DFT results

interstitial O at the asymmetric 52.2° grain boundary (3 -4 0)/(2 -11 10) (Σ75) in CsCl-type NiAl, site ranked 100 of 141 from the most stable by a learned potential, 0.81 solute atoms per nm²; RPBE (remark: not checked against measurements; counted from an added atom in the bulk, though it's lower there on a host's site; may depend on the cell's size); segregation energy from an interstitial site in bulk NiAl (negative if bound): -0.20 eV